First-principles data

1. NiAs-type chromium monoantimonide(10-10) surface, thickness t = 3.4 Å: PET-OMat-S (machine-learned potential) E_surf 0.86 J/m^2